DFT results

| Formula | Space group | System | Method | Remark | Result |
|---|---|---|---|---|---|
| Cs3SO4F | P-43m | neutral hydrogen at an interstitial site (H_i), supercell size: 36 atoms | BLYP | - | calculated gap between filled and empty levels 2.383 eV |
| OsHCl6 | C2/m | technetium at the osmium position (Tc_Os), on 1 of 4 sublattice sites | HSE12 | - | calculated gap between filled and empty levels 1.310 eV; net spin moment of the cell 1 μB; largest spin moment on one atom 1.862 μB |
| GaAl7N4P4 | Cm | - | TM | - | calculated gap between filled and empty levels 0.000 eV |
| In6NPAs4 | Pm | neutral arsenic-site vacancy (V_As) (site 2 of 4), supercell size: 24 atoms | HSE06 | - | calculated gap between filled and empty levels 0.000 eV |
| In4GaAlN6 | R3 | lead at the indium position (Pb_In) (site 2 of 2), on 1 of 8 sublattice sites | TPSSh | doubtful: the moment doesn't fit the electron count, so bands are partly filled on this k-mesh | calculated gap between filled and empty levels 0.000 eV; net spin moment of the cell 0.500 μB; largest spin moment on one atom 0.090 μB |
| 2H-WTe2 | P63/mmc | Y substituting for W, 1 in 8 | HSE06 | - | calculated gap between filled and empty levels 0.024 eV; largest spin moment on one atom 0.239 μB |
| InGa4As2Sb3 | Cm | phosphorus at the antimony position (P_Sb) (next to 4 Ga), on 1 of 9 sublattice sites | SOGGA | - | calculated gap between filled and empty levels 0.024 eV |
| GeSe2 | I-42d | palladium at the germanium position (Pd_Ge), on 1 of 16 sublattice sites | PBEsol | - | calculated gap between filled and empty levels 0.101 eV |
| In5GaN6 | Cm | - | LDA | - | calculated gap between filled and empty levels 0.035 eV |
| ZrTi2SnS8 | P2/m | neutral S vacancy (site 3 of 4), 24-atom cell | HSE06+D3(BJ) | - | calculated gap between filled and empty levels 0.000 eV |
| InAl3B2P6 | P3m1 | Pb substituting for Al (site 1 of 3), 1 in 9 | SCAN | - | calculated gap between filled and empty levels 0.000 eV |
| andalusite (Al2SiO5) | - | nickel at the aluminum position (Ni_Al) (6-fold site), on 1 of 8 sublattice sites | PBEsol | - | calculated gap between filled and empty levels 0.871 eV |